Simulation summary

* polar Pca2₁ HfO2 containing Sr on 3.12% of cation sites together with compensating O-site vacancies on 1.56% of O sites, film orientation (111), biaxial strain -2%, alloy model: one Hf31SrO63 SQS, domain state: single, tensor axes: 1 = long axis, 3 = P direction from the fluorite reference: DFT-PBEsol (remark: not checked against measurements) second-order elastic constant C11 413 GPa, second-order elastic constant C22 383 GPa, second-order elastic constant C33 371 GPa, second-order elastic constant C23 130 GPa, second-order elastic constant C13 134 GPa, second-order elastic constant C12 169 GPa